Within ωB97M-V//ωB97X-D3(BJ), the gas-phase ion-pair formation e⁻ + GaMe(nBu) → Ga(nBu)⁺ + CH3⁻ + e⁻ (remark: not checked against measurements) is found to have a thermochemical threshold Eth(0 K) of 8.58 eV.